MgAg₁₂In₆ (space group R-3) by DFT (r2SCAN) => nearest neighbours (Mg–Ag) 2.76 Å, nearest neighbours (Ag–In) 2.86 Å
HfZr3N (space group Cm) by DFT (r2SCAN) => nearest neighbours (Hf–N) 2.18 Å, nearest neighbours (Zr–N) 2.22 Å, nearest neighbours (Hf–Hf) 3.23 Å
Sc2CuAl9 (space group P4/mmm) by DFT (r2SCAN) => nearest neighbours (Al–Al) 2.73 Å, nearest neighbours (Cu–Al) 2.73 Å, nearest neighbours (Sc–Al) 2.85 Å
C₁₁H₁₂F₃NO₂ (space group P2₁) by r2SCAN+rVV10 => nearest neighbours (H–O) 0.98 Å, nearest neighbours (H–N) 1.02 Å, nearest neighbours (C–H) 1.08 Å, nearest neighbours (C–O) 1.23 Å, nearest neighbours (C–F) 1.34 Å, nearest neighbours (C–C) 1.39 Å
CrCo₆Al₅ (space group Cmmm) by DFT (r2SCAN) => nearest neighbours (Co–Al) 2.44 Å, nearest neighbours (Cr–Co) 2.46 Å
C₁₁H₁₄N₂O (space group C2/c) by r2SCAN+rVV10 => nearest neighbours (C–H) 1.09 Å, nearest neighbours (C–N) 1.16 Å, nearest neighbours (C–O) 1.22 Å
Cs₂BaSn₂Se₄ (space group C2/m) by r2SCAN+rVV10 => nearest neighbours (Sn–Se) 2.63 Å, nearest neighbours (Ba–Se) 3.20 Å, nearest neighbours (Cs–Se) 3.62 Å
Mo₂AlSi₃ (space group P4mm) by DFT (r2SCAN) => nearest neighbours (Mo–Si) 2.57 Å, nearest neighbours (Al–Si) 2.65 Å
Li₄GeS₄ (space group Pnma) by DFT (r2SCAN) => nearest neighbours (Ge–S) 2.21 Å, nearest neighbours (Li–S) 2.41 Å
Ba₅Au₂Sn (space group I4/mcm) by DFT (r2SCAN) => nearest neighbours (Au–Au) 3.08 Å, nearest neighbours (Ba–Au) 3.45 Å, nearest neighbours (Ba–Sn) 3.74 Å
ScIrCuSi₂ (space group I-4m2) by DFT (r2SCAN) => nearest neighbours (Si–Si) 2.29 Å, nearest neighbours (Cu–Si) 2.37 Å, nearest neighbours (Ir–Si) 2.37 Å, nearest neighbours (Sc–Si) 2.98 Å
Ac₂TeSF₂ (space group P-3m1) by DFT (r2SCAN) => nearest neighbours (Ac–F) 2.54 Å, nearest neighbours (S–F) 3.18 Å, nearest neighbours (Ac–Te) 3.46 Å
K2Au2NpSe4 (space group C2/m) by r2SCAN+rVV10 => nearest neighbours (Au–Se) 2.58 Å, nearest neighbours (Np–Se) 2.84 Å, nearest neighbours (K–Se) 3.28 Å
LaPd₄In₂Sn (space group R-3m) by DFT (r2SCAN) => nearest neighbours (Pd–In) 2.69 Å, nearest neighbours (Pd–Sn) 2.70 Å, nearest neighbours (La–Pd) 3.21 Å
YPd₂ (space group Cmcm) by DFT (r2SCAN) => nearest neighbours (Y–Pd) 2.83 Å
Sn₃Se₂Cl₂ (space group C2/m) by r2SCAN+rVV10 => nearest neighbours (Sn–Se) 2.77 Å, nearest neighbours (Sn–Cl) 2.82 Å